Calculated properties

Calculations on SnHgTl₂Cl₄ [C2/m, monoclinic] with r2SCAN+rVV10 shifted to the HSE06 gap yield a calculated onset energy in excess of the band gap E_g of 0.49 eV, an optical absorption edge at 10 μm⁻¹ (direct transitions only) of 3.51 eV, a direct absorption coefficient at 589 nm of 0.00 per μm and an ideal solar cell efficiency η (thickness L = 0.5 μm, direct absorption) of 8.3 %.
With r2SCAN shifted to the HSE06 gap, we obtain for Ba4Cu2Sc2O9 [Fmmm] a calculated onset energy in excess of the band gap E_g of 0.08 eV, an optical absorption edge at 10 μm⁻¹ (direct transitions only) of 2.59 eV, a direct absorption coefficient at 589 nm of 0.00 per μm and an ideal solar cell efficiency η (thickness L = 0.5 μm, direct absorption) of 13.3 %.
Calculations on C₈HCsN₄O₂ [P-1, triclinic] with r2SCAN+rVV10 shifted to the HSE06 gap yield a calculated onset energy in excess of the band gap E_g of 0.04 eV, an optical absorption edge at 10 μm⁻¹ (direct transitions only) of 2.46 eV, a direct absorption coefficient at 589 nm of 0.00 per μm and an ideal solar cell efficiency η (thickness L = 0.5 μm, direct absorption) of 11.1 %.
With r2SCAN+U shifted to the HSE06 gap, we obtain for RhCoYb₂O₆ [C2/m, monoclinic] a calculated onset energy in excess of the band gap E_g of 0.01 eV, an optical absorption edge at 10 μm⁻¹ (direct transitions only) of 2.51 eV, a direct absorption coefficient at 589 nm of 0.00 per μm and an ideal solar cell efficiency η (thickness L = 0.5 μm, direct absorption) of 12.7 %.